Computed values

Within r²SCAN+rVV10, orthorhombic CsMn₄AsSe₃ (No. 38) is found to have a mean atomic volume of 29.0 Å³/atom.

Within r2SCAN meta-GGA, tetragonal Th₂RuC₂ (No. 139) is found to have a mean atomic volume of 18.3 Å³/atom.

Within r2SCAN meta-GGA, YbOs2 (P63/mmc) is found to have a mean atomic volume of 17.4 Å³/atom.

Within r2SCAN meta-GGA, LiOsGe (Pnma) is found to have a mean atomic volume of 15.7 Å³/atom.